formula & space group & system & experiment & method & remark & result \\
\hline
LiZnP & F-43m & temperature: 300 & - & HSE & - & maximum directional lattice thermal conductivity κ$_{lat}$ at T = 300 K (BTE with HSE06 force constants) 9.18 W/(m K); average lattice thermal conductivity without isotope scattering at 300 K from the Boltzmann transport equation using HSE06 9.40 W/(m K); four-phonon scattering fraction for heat-carrying phonons at 300 K (BTE, HSE06) 6.0 %; phonon mean free path at 50% cumulative lattice thermal conductivity at 300 K (BTE, HSE06) 128.4 nm; aa component of the lattice thermal conductivity tensor at 300 K (phonon Boltzmann equation, DFT-HSE06) 9.18 W/(m K); lattice thermal conductivity along the b axis at 300 K from the Boltzmann transport equation with HSE06 9.18 W/(m K) \\
GaAlO3 & Pnma & temperature: 300 & - & HSE & - & maximum directional lattice thermal conductivity κ$_{lat}$ at T = 300 K (BTE with HSE06 force constants) 33.67 W/(m K); average lattice thermal conductivity without isotope scattering at 300 K from the Boltzmann transport equation using HSE06 23.56 W/(m K); four-phonon scattering fraction for heat-carrying phonons at 300 K (BTE, HSE06) 2.9 %; phonon mean free path at 50% cumulative lattice thermal conductivity at 300 K (BTE, HSE06) 63.6 nm; aa component of the lattice thermal conductivity tensor at 300 K (phonon Boltzmann equation, DFT-HSE06) 20.22 W/(m K); lattice thermal conductivity along the b axis at 300 K from the Boltzmann transport equation with HSE06 33.67 W/(m K) \\
CuPtF$_6$ & P$\bar{1}$, No. 2 & temperature: 300 & - & HSE & without scattering by spins & maximum directional lattice thermal conductivity κ$_{lat}$ at T = 300 K (BTE with HSE06 force constants) 3.76 W/(m K); average lattice thermal conductivity without isotope scattering at 300 K from the Boltzmann transport equation using HSE06 2.95 W/(m K); aa component of the lattice thermal conductivity tensor at 300 K (phonon Boltzmann equation, DFT-HSE06) 2.89 W/(m K); lattice thermal conductivity along the b axis at 300 K from the Boltzmann transport equation with HSE06 2.71 W/(m K); lattice thermal cond. κ$_{latt}$ ∥ c (T = 300 K, HSE06, Boltzmann eq.) 3.73 W/(m K) \\
beryllium imide & P4/nmm, No. 129 & temperature: 300 & - & HSE06+D3 & - & maximum directional lattice thermal conductivity κ$_{lat}$ at T = 300 K (BTE with HSE06 force constants) 138.40 W/(m K); average lattice thermal conductivity without isotope scattering at 300 K from the Boltzmann transport equation using HSE06 96.11 W/(m K); four-phonon scattering fraction for heat-carrying phonons at 300 K (BTE, HSE06) 14.5 %; phonon mean free path at 50% cumulative lattice thermal conductivity at 300 K (BTE, HSE06) 92.9 nm; aa component of the lattice thermal conductivity tensor at 300 K (phonon Boltzmann equation, DFT-HSE06) 138.40 W/(m K); lattice thermal conductivity along the b axis at 300 K from the Boltzmann transport equation with HSE06 138.40 W/(m K) \\
rutile tin dioxide & - & temperature: 300 & thermal conductivity 55 W/(m K) (rutile, in the basal plane) & HSE & - & maximum directional lattice thermal conductivity κ$_{lat}$ at T = 300 K (BTE with HSE06 force constants) 61.11 W/(m K); average lattice thermal conductivity without isotope scattering at 300 K from the Boltzmann transport equation using HSE06 49.47 W/(m K); four-phonon scattering fraction for heat-carrying phonons at 300 K (BTE, HSE06) 3.4 %; phonon mean free path at 50% cumulative lattice thermal conductivity at 300 K (BTE, HSE06) 83.7 nm; aa component of the lattice thermal conductivity tensor at 300 K (phonon Boltzmann equation, DFT-HSE06) 39.72 W/(m K); lattice thermal conductivity along the b axis at 300 K from the Boltzmann transport equation with HSE06 39.72 W/(m K) \\